Calculated properties

Ti3PtC2 in P63/mmc, neutral C interstitial, 48-atom cell, from the pure elements; TM (remark: doubtful: it includes the strain energy of another functional's geometry); formation energy 0.51 eV